Calculated properties

Compound & Space group & Case & Theory & Remark & Result & lab value \\
\hline
Ge3 Ir4 Si1 Ti4 & Pm & - & r²SCAN & - & volume 15.0 Å³ per atom & - \\
Ti2NbMo3N6 & R3 & As substituting for N (site 1 of 2), 1 in 24 & r2SCAN+SOC & - & electronic density of states near the Fermi level (within about 0.4 eV) 0.347 states/eV per atom & - \\
BaRa3F8 & Pm-3m & - & HSE06 & - & θ$_{D}$^el 231.3 K & - \\
Al2 Hf1 Ti2 & - & (100)-cut slab, roughly 7 angstroms thick, using the ordered phase's crystallographic axes, outermost aluminum atoms replaced by magnesium & PBEsol & - & nearest-neighbor distance averaged over all atoms 2.754 Å; out-of-plane distance between the outermost atoms 6.383 Å; nearest-neighbour separation between a substitutional atom and the host film 2.798 Å & - \\
Mo1 Nb2 S8 V1 & P-6m2 & P on the S site (P$_{\mathrm{S}}$) (site 2 of 4), 1 in every 24 substituted & rVV10 & - & electronic density of states near the Fermi level (within about 0.4 eV) 0.574 states/eV per atom; electron spin polarization in an energy window around E$_{F}$ -7.38 %; highest spin magnetic moment among all atomic sites 0.878 μ_B & - \\
Heusler TaCo$_{2}$Al & - & Li on the Al site (Li$_{\mathrm{Al}}$), 1 in every 8 substituted & r2SCAN+rVV10 & - & substitutional energy 2.29 eV & - \\
Al1 Mo1 Ta1 Ti1 & P4mm & (110) surface plane, 9.2 Å thin film & r2SCAN+SOC & - & electronic density of states near the Fermi level (within about 0.2 eV) 0.752 states/eV per atom & - \\
Al1 Au1 Hf1 & F-43m & neutral Hf on the Al site (Hf$_{\mathrm{Al}}$), relative to the pure elements, supercell of 48 atoms & AM05 & doubtful: it includes the strain energy of another functional's geometry & energy of formation 2.77 eV & - \\
In2AlF6 & C2/m & (010) surface, 7.2 Å film & HSE06 & - & electronic density of states near the Fermi level (within about 0.2 eV) 0.047 states/eV per atom & - \\
Mo2 S5 Te3 V2 & P3m1 & neutral vanadium on the Mo site (next to 6 Te), relative to the pure elements, supercell of 36 atoms & r2SCAN+rVV10 & - & energy of formation 0.01 eV & - \\
Sc2 Zn2 Zr3 & R3m & (11-20) surface plane, 4.8 Å thin film & PBEsol & - & work function 3.74 eV & - \\
Ni2 W1 & P6/mmm & neutral W on the Ni site (W$_{\mathrm{Ni}}$), nickel-rich, 36 atoms/cell & PBEsol & - & energy of formation 2.08 eV & - \\
GeTe & P4/m & (001) surface, 9.9 Å film & PBEsol & - & electron affinity χ 4.24 eV & GeTe (R3m): electron affinity = 4.2 eV (2e+20 carriers per cm³, from Al-Al2O3-GeTe junction, tunnelling) \\
LaPtAuAl2 & - & (100) film, about 9 Å thick (on the ordered crystal's own axes), with Ga for the outermost Al & PBEsol & - & electronic density of states near the Fermi level (within about 0.2 eV) 0.623 states/eV per atom & - \\
Pd & Fm-3m & (311) surface, 8.2 Å film & HSE06 & - & work function 4.98 eV & Pd (Fm-3m): work function = 5.12 eV (given as minus the chemical potential of the bulk metal) \\
Ga8TeSe5S2 & Pm & neutral Ga vacancy (site 5 of 8), 32-atom cell, from the pure elements & HSE06+D3(BJ) & doubtful: it includes the strain energy of another functional's geometry & energy of formation 3.03 eV & - \\